PBEsol ΔSCF on r2SCAN+rVV10 geometries run on bare (001) surface of C54-TiSi2, Cl atom (bonded to Ti of the surface; one of 2 alike) of reacted SnCl4 (split into Cl2Sn (on Si and Ti) and 2 × Cl (on Ti)), coverage 0.64 per nm² (remark: not checked against measurements; the thin slab distorts; the surface is metastable, as it has a lower form; other products may be lower) finished: core-level Cl 2p3/2 binding-energy shift (relative to Cl bonded to Sn in gaseous SnCl4, after adding the adsorbate-free surface's work function) = -4.37 eV
PBEsol ΔSCF on r2SCAN+rVV10 geometries run on AlN (0001) face with adsorbed fluorine (F/top-layer Al atomic ratio = 0.75), Cl atom (bonded to Zr; one of 2 alike) of intact adsorbed ZrCl4, coverage 1.00 per nm² (remark: not checked against measurements; the slab has an unscreened polarization field; a bond of the surface opens) finished: core-level Cl 2p3/2 binding-energy shift (relative to Cl bonded to Zr in gaseous ZrCl4) = -1.09 eV
r2SCAN ΔSCF on r2SCAN+rVV10 geometries run on α-cristobalite SiO2(101) with 4.9 single silanols per nm², Cl atom (bonded to W; accepting an H bond from O; one of 2 alike) of intact adsorbed WCl5, coverage 0.61 per nm² (remark: not checked against measurements) finished: core-level Cl 2p3/2 binding-energy shift (relative to Cl bonded to H in gaseous HCl) = -3.00 eV, initial-state part of the Cl 2p3/2 shift (relative to Cl bonded to H in gaseous HCl) = -0.48 eV, final-state (screening) part of the Cl 2p3/2 shift (relative to Cl bonded to H in gaseous HCl) = -2.52 eV
HSE06 ΔSCF on r2SCAN+rVV10 geometries run on bare Si0.5Ge0.5(100), with buckled dimers (p(2×2)), Cl atom (bonded to Si of the surface) of reacted BCl3 (split into BCl2 (on Ge) and Cl (on Si)), coverage 0.82 per nm² (remark: not checked against measurements; one random arrangement of the alloy; other products may be lower) finished: core-level Cl 2p3/2 binding-energy shift (relative to Cl bonded to B in gaseous BCl3) = -3.08 eV
r2SCAN ΔSCF on r2SCAN+rVV10 geometries run on bare (111) surface of cubic bixbyite In2O3, Cl atom (in Cl3Ti; bonded to Ti, and to In of the surface) of reacted TiCl4 (split into Cl3Ti (on In and O) and Cl (on In)), coverage 0.56 per nm² (remark: not checked against measurements; other products may be lower) finished: core-level Cl 2p3/2 binding-energy shift (relative to Cl bonded to Ti in gaseous TiCl4) = -2.19 eV, initial-state part of the Cl 2p3/2 shift (relative to Cl bonded to Ti in gaseous TiCl4) = -0.98 eV, final-state (screening) part of the Cl 2p3/2 shift (relative to Cl bonded to Ti in gaseous TiCl4) = -1.21 eV
PBEsol ΔSCF on r2SCAN+rVV10 geometries run on fluorinated monoclinic HfO2(-111) surface (18.3 F/nm²), Cl atom (bonded to Ta; Cl-Ta 2.26 Å; one of 2 alike) of intact adsorbed TaCl5, coverage 0.76 per nm² (remark: not checked against measurements; the surface is metastable, as it has a lower form; partly dissociated, with a bond stretched by over 18%; a bond of the surface opens) finished: core-level Cl 2p3/2 binding-energy shift (relative to Cl bonded to Ta in gaseous TaCl5, a mean over 5 such atoms) = 0.43 eV
HSE06 ΔSCF on r2SCAN+rVV10 geometries run on OH-terminated amorphous InGaZnO4 (6.9 OH nm⁻²), Cl atom (in BCl; bonded to B) of the adsorbed product of the step O-H* + O-BCl2* → (O)2BCl* + HCl (earlier: BCl3 binds at O-H and loses Cl as HCl), coverage 0.86 per nm² (remark: not checked against measurements; one small patch, and a learned potential made the glass; the surface is metastable, as it has a lower form; the product may have lower forms) finished: core-level Cl 2p3/2 binding-energy shift (relative to Cl bonded to B in gaseous BCl3) = -2.82 eV
HSE06 ΔSCF on r2SCAN+rVV10 geometries run on bare MgO (100) substrate, Cl atom (bonded to Ta) of intact adsorbed TaCl5, coverage 0.71 per nm² (remark: not checked against measurements; a bond of the surface opens) finished: core-level Cl 2p3/2 binding-energy shift (relative to Cl bonded to Ta in gaseous TaCl5, a mean over 5 such atoms) = -3.06 eV
HSE06 ΔSCF on r2SCAN+rVV10 geometries run on OH-terminated amorphous Al2O3 (7.2 OH nm⁻²), Cl atom (bonded to Mo; accepting 2 H bonds from O; one of 4 alike) of intact adsorbed MoCl5, coverage 0.90 per nm² (remark: not checked against measurements; one small patch, and a learned potential made the glass; the surface is metastable, as it has a lower form) finished: core-level Cl 2p3/2 binding-energy shift (relative to Cl bonded to H in gaseous HCl) = -3.52 eV
r2SCAN ΔSCF on r2SCAN+rVV10 geometries run on bare Cu2O(111), Cl atom (in ClH2Si; bonded to Si, and to Cu of the surface) of reacted SiH2Cl2 (split into ClH2Si (on Cu and O) and Cl (on Cu)), coverage 0.81 per nm² (remark: not checked against measurements; another termination may be more stable; the surface is metastable, as it has a lower form; includes a rearrangement of the slab; other products may be lower) finished: core-level Cl 2p3/2 binding-energy shift (relative to Cl bonded to Si in gaseous SiH2Cl2) = -1.11 eV, initial-state part of the Cl 2p3/2 shift (relative to Cl bonded to Si in gaseous SiH2Cl2) = 1.06 eV, final-state (screening) part of the Cl 2p3/2 shift (relative to Cl bonded to Si in gaseous SiH2Cl2) = -2.17 eV
PBEsol ΔSCF on r2SCAN+rVV10 geometries run on clean (010)-oriented NiSi surface (Pnma convention, b shorter than a and c), Cl atom (bonded to Ge) of intact adsorbed GeCl4, coverage 0.89 per nm² (remark: not checked against measurements; the thin slab distorts; the surface is metastable, as it has a lower form; partly dissociated, with a bond stretched by over 18%; at best metastable, as a reacted form is lower; a charge-transfer final state, so the main line may lie higher) finished: core-level Cl 2p3/2 binding-energy shift (relative to Cl bonded to Ge in gaseous GeCl4, after adding the adsorbate-free surface's work function) = -3.13 eV
PBEsol ΔSCF on r2SCAN+rVV10 geometries run on clean Ir(111), Cl atom (bonded to In, and to Ir of the surface; one of 2 alike) of intact adsorbed InCl3, coverage 0.98 per nm² (remark: not checked against measurements; at best metastable, as a reacted form is lower) finished: core-level Cl 2p3/2 binding-energy shift (relative to Cl bonded to In in gaseous InCl3, after adding the adsorbate-free surface's work function) = -2.42 eV